Simulation summary

Q: What does HSE give for rhombohedral SrPbTe2 (space group No. 166)?
A: The calculated minimum vertical gap between the valence and conduction bands is 2.14 eV, the calculated Eg^SOC is 1.32 eV and the calculated minimum direct band gap with spin-orbit coupling is 1.32 eV.